Calculated properties

With DFT (r2SCAN), we obtain for slip by 1/2[1-10] on (111) in C in Fd-3m (in the shuffle set) (remark: not checked against measurements) a γus (normal and lateral relaxation) of 8866 mJ/m² and a fractional slip displacement at the energy maximum, with lateral as well as normal relaxation of 0.5. Calculations on 1/3[1-100](0001) slip in ZnO in P63mc (glide set, free-electron concentration of 10×10²⁰ cm⁻³) with HSE06 on r2SCAN geometries (remark: not checked against measurements) yield a γ_usf with in-plane atomic positions held fixed and relaxation along the plane normal of 1002 mJ/m² and a GSFE at full slip (normal relaxation only) of 71.6 mJ/m². With RPBE on r2SCAN geometries, we obtain for 1/3[2-1-10](0001) slip in Os in P63/mmc (remark: not checked against measurements) a γus (normal and lateral relaxation) of 1221 mJ/m². Calculations on slip by 1/3[2-1-10] on (01-12) in Ga2O3 in R-3c (between atomic planes 1.43 Å apart) with PBEsol on r2SCAN geometries (remark: not checked against measurements; a relaxation didn't converge; the crystal came apart on this path, so it's no barrier to slip) yield a γ_usf with in-plane atomic positions held fixed and relaxation along the plane normal of 3393 mJ/m². Calculations on 1/6[11-2](111) slip in CdTe in F-43m (glide set, free-hole concentration of 10×10²⁰ cm⁻³) with PBEsol on r2SCAN geometries (remark: not checked against measurements) yield a γ_usf with in-plane atomic positions held fixed and relaxation along the plane normal of 462 mJ/m² and a GSFE at full slip (normal relaxation only) of 12.5 mJ/m². Calculations on slip by 1/3[2-1-10] on (0001) in BN in P63mc (in the shuffle set) with HSE06 on r2SCAN geometries (remark: not checked against measurements) yield a γ_usf with in-plane atomic positions held fixed and relaxation along the plane normal of 7798 mJ/m². Calculations on 1/2[1-10](111) slip in Pb in Fm-3m with RPBE on r2SCAN geometries (remark: not checked against measurements) yield a γ_usf with in-plane atomic positions held fixed and relaxation along the plane normal of 122 mJ/m². Calculations on slip by 1/6[11-2] on (111) in GaP in F-43m (in the glide set, with 2×10²⁰ free electrons per cm³) with DFT (r2SCAN) (remark: not checked against measurements) yield a γ_usf with in-plane atomic positions held fixed and relaxation along the plane normal of 1427 mJ/m², a normalised shear displacement at the peak of the γ-line, out-of-plane relaxation only of 0.5, a peak restoring shear stress from the GSFE curve, normal-only relaxation of 21.14 GPa and a GSFE at full slip (normal relaxation only) of 44.0 mJ/m². With DFT (r2SCAN), we obtain for shear displacement by [001] across the (110) plane in IrAl in Pm-3m (3% compressive strain normal to the plane, including the work done against the constant normal stress) (remark: not checked against measurements) a γ_usf with in-plane atomic positions held fixed and relaxation along the plane normal of 2533 mJ/m², a normalised shear displacement at the peak of the γ-line, out-of-plane relaxation only of 0.5 and a peak restoring shear stress from the GSFE curve, normal-only relaxation of 26.23 GPa. Calculations on slip by 1/2[1-10] on (111) in ZnTe in F-43m (in the shuffle set, with 2×10²⁰ free holes per cm³) with DFT (r2SCAN) (remark: not checked against measurements) yield a γus (normal and lateral relaxation) of 681 mJ/m² and a fractional slip displacement at the energy maximum, with lateral as well as normal relaxation of 0.5. With LDA on r2SCAN geometries, we obtain for 1/2[1-10](111) slip in Ge in Fd-3m (slip between the widely spaced atomic planes (shuffle)) (remark: not checked against measurements) a γus (normal and lateral relaxation) of 1160 mJ/m². Calculations on slip by 1/2[1-10] on (111) in ZnS in F-43m (in the shuffle set, with 10×10²⁰ free holes per cm³) with PBEsol on r2SCAN geometries (remark: not checked against measurements) yield a γ_usf with in-plane atomic positions held fixed and relaxation along the plane normal of 910 mJ/m².